Simulation summary

GLLB-SC predicts that Si₃Ge₂Sn in #44 (uniaxially strained by -2.4% along [100]) has a calculated smallest direct gap of 0.482 eV.
AM05 gives Pd2Ni6Ge7Si in Pm (-0.5% biaxial strain in the (001) plane) a calculated band gap of 0.00 eV.
DFT-r2SCAN gives BAlN₂ in #5 (remark: doubtful: it includes the strain energy of another functional's geometry) an energy of formation of -1.21 eV per atom.
PET-OMat-S+D3(BJ) (machine-learned potential) predicts that AlGaN₂ in #8 has a volume of 10.9 Å³ per atom.
DFT (LDA) predicts that ThRu2Ge2 in I4/mmm has a density of states within about 0.2 eV of the Fermi level of 0.491 states/eV per atom.
DFT-PBEsol predicts that Ni₆CoMn in #123 (-0.8% (001) biaxial strain) has a strain normal to the (001) plane of 0.885 %.
DFT-r2SCAN predicts that BiSnCa₆N₂ in #225 has a volume of 23.3 Å³ per atom.
HSE03 predicts that ScH2F in P4/mmm has a calculated smallest direct gap of 3.430 eV.